First-principles data

Compound, Space group, Theory, ΔHf [eV/atom]
yttrium(III) telluride, P2_1/m, r2SCAN+rVV10, -1.64
Co1 Ga5 U1, P4/mmm, r²SCAN, -0.38